Simulation summary

PBE gives Y2Sc3GaN6 [C2/m] a direction-averaged hole mass m_h (harmonic mean) of 0.423 m0, a polycrystalline shear modulus in the Voigt-Reuss-Hill approximation of 97.25 GPa and a Young's modulus (Voigt–Reuss–Hill average) of 246.5 GPa.
PBE gives rhombohedral LiSbO3 [R-3] ((11-20) in-plane biaxial strain of -4.5%) (remark: doubtful) a direction-averaged hole mass m_h (harmonic mean) of 3.555 m0.
LDA gives monoclinic indium aluminum antimonide (InAl3Sb4) [Pm] (under 0.5 GPa pressure) a direction-averaged hole mass m_h (harmonic mean) of 0.153 m0.
PBE gives In2GaAlN4 [P3m1] (+1% biaxial strain in the (11-20) plane) a direction-averaged hole mass m_h (harmonic mean) of 0.209 m0, an energy difference ΔE with respect to the unstrained lattice of 2.322 meV atom⁻¹ and an average in-plane stress (σ_xx + σ_yy)/2 (tensile > 0) of 2.846 GPa.
revPBE predicts that orthorhombic Al3AsSb2 [Imm2] has a direction-averaged hole mass m_h (harmonic mean) of 0.186 m0, a polycrystalline shear modulus in the Voigt-Reuss-Hill approximation of 32.52 GPa, a Young's modulus (Voigt–Reuss–Hill average) of 80.88 GPa, a Poisson's ratio from the Hill-averaged bulk and shear moduli of 0.243 and an empirically estimated Vickers hardness of 4.911 GPa.
GLLB-SC predicts that a free-standing 2D crystal of lead cadmium bromide (PbCdBr4) (in-plane ε_xx = ε_yy = +0.5%) has a direction-averaged hole mass m_h (harmonic mean) of 1.236 m0.
PBEsol gives tetragonal lutetium vanadium sulfide (LuVS4) [I41/amd] (-3% [110] uniaxial strain, lateral dimensions fixed) a direction-averaged hole mass m_h (harmonic mean) of 1.028 m0, an energy difference ΔE with respect to the unstrained lattice of 5.601 meV atom⁻¹ and a stress along the uniaxial loading direction (positive for tension) of -2.567 GPa.
PBE predicts that rorisite (CaFCl) [P4/nmm] ((100) in-plane biaxial strain of +2.4%) (remark: doubtful) has a direction-averaged hole mass m_h (harmonic mean) of 5.861 m0.
PBE gives tetragonal sodium thallium iodide (NaTlI2) [P4/mmm] a direction-averaged hole mass m_h (harmonic mean) of 0.658 m0.
PBE predicts that rhombohedral Li2SbNbO6 [R3] (remark: doubtful) has a direction-averaged hole mass m_h (harmonic mean) of 2.385 m0.
PBEsol predicts that orthorhombic PbGeSSe [Pmn21] (applied [001]–[100] shear of +3%) has a direction-averaged hole mass m_h (harmonic mean) of 0.487 m0, an energy difference ΔE with respect to the unstrained lattice of 3.416 meV atom⁻¹ and a shear stress σ_s of 1.564 GPa.
r2SCAN+rVV10 gives tetragonal lutetium scandium aluminum oxide (LuScAl2O6) [P4/mmm] a direction-averaged hole mass m_h (harmonic mean) of 0.709 m0.
PBEsol gives hexagonal yttrium indium gallium oxide (Y2InGaO6) [P-6m2] ((0001) in-plane biaxial strain of +2%) a direction-averaged hole mass m_h (harmonic mean) of 1.072 m0, an energy difference ΔE with respect to the unstrained lattice of 6.498 meV atom⁻¹ and an average in-plane stress (σ_xx + σ_yy)/2 (tensile > 0) of 3.954 GPa.
optB88-vdW predicts that In2GaAlS5O [Cm] (-3.6% uniaxial strain along [010], other dimensions held) (remark: doubtful) has a direction-averaged hole mass m_h (harmonic mean) of 0.621 m0.
PBE gives monoclinic magnesium cadmium zinc arsenide (Mg4CdZnAs4) [Pm] ((100) in-plane biaxial strain of -0.5%) a direction-averaged hole mass m_h (harmonic mean) of 0.272 m0.
AM05 gives Ga3PAs2 [P3m1] a direction-averaged hole mass m_h (harmonic mean) of 0.152 m0.
PBEsol gives rhombohedral ZrSiC2 [R3m] (under 7.5 GPa pressure) a direction-averaged hole mass m_h (harmonic mean) of 0.838 m0.
PBE+D3(BJ) predicts that Mo2S3Se [Pmm2] has a direction-averaged hole mass m_h (harmonic mean) of 0.769 m0.
r²SCAN predicts that monoclinic calcium zirconium oxide (CaZrO3) [Cm] ((010) in-plane biaxial strain of -1.6%) (remark: doubtful) has a direction-averaged hole mass m_h (harmonic mean) of 3.030 m0.
PBEsol predicts that rhombohedral gallium indium phosphide (GaIn6P7) [R3m] has a direction-averaged hole mass m_h (harmonic mean) of 0.128 m0.
PBE predicts that cubic strontium calcium titanium oxide (Sr7CaTi8O24) [Pm-3m] ((111) in-plane biaxial strain of +0.5%) (remark: doubtful) has a direction-averaged hole mass m_h (harmonic mean) of 1.184 m0.
WC predicts that trigonal magnesium zinc oxide (MgZn5O6) [P-3m1] (-3% [11-20] uniaxial strain, lateral dimensions fixed) has a direction-averaged hole mass m_h (harmonic mean) of 1.049 m0, an energy difference ΔE with respect to the unstrained lattice of 9.290 meV atom⁻¹ and a stress along the uniaxial loading direction (positive for tension) of -10.79 GPa.
PBEsol gives monoclinic tungsten molybdenum oxide (WMoO6) [P21] ((001) in-plane biaxial strain of -2%) (remark: doubtful) a direction-averaged hole mass m_h (harmonic mean) of 1.733 m0.
PBE predicts that orthorhombic hafnium zirconium oxide (HfZrO4) [Pmmn] (+1.6% equibiaxial strain in (001), other strain components zero) (remark: doubtful) has a direction-averaged hole mass m_h (harmonic mean) of 1.473 m0.